Formula  Symmetry  System  Functional  Result
HfSnO<sub>4</sub>  Cmmm  -  hybrid DFT (HSE06)  calculated minimum vertical band gap 4.118 eV
Tl<sub>2</sub>BaSn<sub>2</sub>Te<sub>4</sub>  C2/m  -  DD-RSH-CAM  calculated minimum vertical band gap 1.120 eV
Lu2InGaN4  Amm2  -  DFT-PBEsol  calculated minimum vertical band gap 1.392 eV
ordered AlP<sub>0.75</sub>As<sub>0.25</sub>  P-4m2  uniaxially strained by -0.8% along [100]  OFR2  calculated minimum vertical band gap 1.559 eV
Na<sub>2</sub>BaSnCl<sub>6</sub>  R3  lattice fixed to that of Na<sub>2</sub>SrSnCl<sub>6</sub>  hybrid DFT (HSE06)  calculated minimum vertical band gap 4.747 eV
BeCd<sub>2</sub>ZnS<sub>4</sub>  R3m  uniaxially strained by +2.4% along [11-20]  DD-RSH-CAM  calculated minimum vertical band gap 3.102 eV
V<sub>2</sub>S<sub>5</sub> (vanadium pentasulfide)  P2<sub>1</sub>/m  (001)-plane biaxial strain: +1%  TPSSh  calculated minimum vertical band gap 0.421 eV
CuHg<sub>2</sub>AlSe<sub>4</sub>  I-42m  -  hybrid DFT (HSE06)  calculated minimum vertical band gap 0.853 eV
InGa<sub>3</sub>Te<sub>3</sub>S  P3m1  at 2 GPa  HSE06+D3  calculated minimum vertical band gap 1.242 eV
MgCu<sub>2</sub>SnSe<sub>3</sub>Te  Cm  -  hybrid DFT (HSE06)  calculated minimum vertical band gap 0.945 eV; harmonic average of the effective mass of holes over crystal directions 0.303 m₀
Ga<sub>3</sub>Al<sub>2</sub>As<sub>3</sub>P<sub>2</sub>  Cm  [001]–[010] shear strain: +1.5%  r2SCANh  calculated minimum vertical band gap 2.256 eV
NaZn<sub>2</sub>AlS<sub>4</sub>  I-42m  -  DFT-PBEsol  calculated minimum vertical band gap 2.367 eV
BaAgBSe<sub>3</sub>  C2/m  at 6 GPa  DFT (r2SCAN)  calculated minimum vertical band gap 1.124 eV
NaLiSc<sub>2</sub>Te<sub>4</sub>  I-4  -  PBEsol+SOC  calculated minimum vertical band gap 2.029 eV
Ruddlesden-Popper barium orthostannate  I4/mmm  uniaxially strained by -0.5% along [001]  hybrid DFT (HSE06)  calculated minimum vertical band gap 4.824 eV; strain energy 0.226 meV/atom; uniaxial stress (tension positive) -0.764 GPa
LiIBr₂  P6₃/mmc  -  DD-RSH-CAM  calculated minimum vertical band gap 2.509 eV